First-principles data

With DD-r²SCAN, we obtain for Hf-site Au in baddeleyite-type HfO2 (spin-polarized, total moment 1 μB at charge state -4 and 0 μB at charge state -5) (remark: it has rearranged away from the named sites; one charge is never the lowest (negative U); an unsure charge correction) a transition level (-4/-5) above Ev of 4.70 eV and a transition level (-4/-5) below Ec of 1.88 eV.